DFT results

We ran r2SCAN on NbCoAl2 (P4/mmm) and found that its mean atoms-in-molecules (AIM) charge on Nb is 0.06 e, its mean atoms-in-molecules (AIM) charge on Co is -2.41 e and its mean atoms-in-molecules (AIM) charge on Al is 1.17 e.
We ran r2SCAN on Mg6AgGa5 (Cmmm) and found that its minimum magnesium–silver bond distance d_min is 2.91 Å and its minimum magnesium–gallium bond distance d_min is 2.91 Å.
We ran r2SCAN on Mn2Co2NiPtAl2 (P-4m2) and found that its reflectivity at 450 nm is 43 %, its reflectivity at 550 nm is 50 %, its reflectivity at 633 nm is 46 % and its reflectivity at 650 nm is 44 %.
We ran r2SCAN on Ba2AuZn6Al (C2/m) and found that its hyperbolic window width is 0.00 eV and its average interband contribution to Im(ε) in the 800–2500 nm range is 44.
When CaV3O(PO4)3 (P21) is calculated with r²SCAN+U, the effective density of states in the valence band at 300 K is 3.6e+20 per cm³, the valence-band separation Ev1 − Ev2 within the VBM spin channel is 0.13 eV and the separation of the valence-band edges of the two spin channels is 2.09 eV.
We ran r2SCAN on Ca2Rh3AuSn4 (P-4m2) and found that its imaginary part of the dielectric constant due to interband transitions at 0.5 eV is 88, its imaginary part of the dielectric constant due to interband transitions at 0.75 eV is 52, its imaginary part of the dielectric constant due to interband transitions at 1 eV is 31, its imaginary part of the dielectric constant due to interband transitions at 1.25 eV is 20, its imaginary part of the dielectric constant due to interband transitions at 1.5 eV is 13 and its imaginary part of the dielectric constant due to interband transitions at 2 eV is 9.7.
When the 189Os Mössbauer resonance in Cs3KOs2O8 (P-3m1) is calculated with r2SCAN, the osmium isomer shift δIS (rel. to Ir-189 source) is -1.52 mm/s.
We ran r2SCAN on UO2(SeO4) (P21/c) and found that its formation enthalpy is -1.95 eV/atom. Experiment gives UO2(SeO4) (phase not stated) a formation enthalpy of -1539.3 kJ/mol (298.15 K).